The reaction Si2H6(g) → Si2H5* + H* (dissociative adsorption) at the two atoms of one dimer (bare Ge and bare Ge) on clean (2×1)-reconstructed Si0.5Ge0.5(001) under −2.0% epitaxial strain, matched to Si (2.36 nm² cell) was studied in transition-state theory on r2SCAN+rVV10 (remark: this method missed its lab check on barriers; one random arrangement of the alloy), where its log10 of the surface reaction rate constant in s⁻¹, starting from the adsorbed state, at 800 °C equals 9.5 and its log10 of the surface reaction rate constant in s⁻¹, starting from the adsorbed state, at 1000 °C equals 9.8.
The reaction Si2H6(g) → Si2H5* + H* (dissociative adsorption) at the two atoms of one dimer (bare Si and bare Si) on otherwise Cl-covered Si(001)-2×1 (2.36 nm² cell) was studied in transition-state theory on HSE06-D3(BJ)//r2SCAN+rVV10 (remark: r2SCAN+rVV10 missed its lab check on barriers), where its log10 of the surface reaction rate constant in s⁻¹, starting from the adsorbed state, at 1000 °C equals 11.5.
The etch step (*O)3Si(SH) + HF(g) + H2O(g) → (*O)2SiF(SH) + *OH + H2O(g) (HF breaking the Si-O back bond, with H2O as the proton's relay) on α-cristobalite SiO2(101) with 4.9 single silanols per nm² (1.63 nm² cell) was studied in transition-state theory on RPBE//r2SCAN+rVV10 (remark: r2SCAN+rVV10 missed its lab check on barriers; the products lie above the transition state), where its log10 k (k in s⁻¹, reaction from the adsorbed state, 25 °C) equals -15.9, its log10 k (k in s⁻¹, reaction from the adsorbed state, 250 °C) equals -3.5 and its log10 k (k in s⁻¹, reaction from the adsorbed state, 600 °C) equals 3.1.